DFT-r2SCAN gives Si substituting for Al at the Σ9 (221)[1-10] symmetric tilt grain boundary in CsCl-type RuAl (substituting on the most open Al site, one solute atom per 0.80 nm²) (remark: not checked against measurements) an E_seg relative to a substitutional site in bulk RuAl (negative if bound) of 0.58 eV.